Simulation summary

| formula | system | theory | remark | result |
|---|---|---|---|---|
| gaseous Ge(dmamp)2⁻ | doublet, rearranged, anion of: bis(1-dimethylamino-2-methyl-2-propoxo)germanium | ωB97X-D3(BJ) | the ion is at best metastable | shortest d(Ge–O) 1.883 Å; shortest d(Ge–N) 3.954 Å |
| gaseous Ge(OEt)3⁻ | singlet, anion of: triethoxogermanium | ωB97X-D3(BJ) | - | shortest central atom–ligand distance d(Ge–O) 1.866 Å; longest Ge–O distance from the central atom to a ligand 1.898 Å; minimum bond angle θ(O–Ge–O) 93 deg; θ<sub>max</sub>(O–Ge–O) 100 deg |